Calculated properties

Crystal, Symmetry, System, Functional, Result
trigonal CdHgMg2Te4, "P3m1, No. 156", -, LDA (VWN), hole effective mass (harmonic mean over directions) 0.149 m_0
rhombohedral La2Mg3O6, "R3m, No. 160", -, DFT (PBEsol), calculated E_gap 0.74 eV
Pd2Co3Ni2, R3m, -2% biaxial strain in the (11-20) plane, DFT (PBEsol), unit cell dimension a 2.545 Å; c 42.45 Å; crystallographic density D_x 10.41 g/cm^3; average nearest-neighbour interatomic distance 2.435 Å; distance from cobalt to the closest atom in its first coordination shell 2.375 Å; d_max from Co to its first coordination shell 2.616 Å
monoclinic Sn2SiSe3S, "Cm, No. 8", "Cm-ordered, unlike-pair fraction 56%", HSE06 hybrid DFT, calculated E_gap 1.24 eV